Computed values

InGaZnO4 [P2/m], zinc antisite on the indium site (Zn_In), Ga and Zn ordered in rows, charge 0, spin 1/2, on the In site with 6 O at a mean 2.19 Å, about C2h symmetry, nucleus: In with 6 O at 2.16 to 2.23 Å, 2.18 Å from the atom with the most spin, mean of 2 alike / r²SCAN on HSE06 geometries / CQ(¹¹⁵In): 179 MHz / N↑ − N↓ in the atom's Voronoi cell: -0.003 electrons
bixbyite In2O3 [Ia-3], vacancy of In next to interstitial H, charge -1, spin 1/2, on the In site with 6 O at a mean 2.19 Å, about C1 symmetry, nucleus: In with 6 O at 2.13 to 2.25 Å, 2.25 Å from the atom with the most spin / DD-PBE0 on HSE06 geometries (remark: this charge is never the stable one) / CQ(¹¹⁵In): 166 MHz / N↑ − N↓ in the atom's Voronoi cell: -0.006 electrons